CH$_2$C(O)CHO on the (111) surface of copper by optB88-vdW//rev-vdW-DF2 (remark: the same calculation in rev-vdW-DF2 missed its lab check) => formation energy (against CH4(g), H2O(g) and H2(g)) 4.40 eV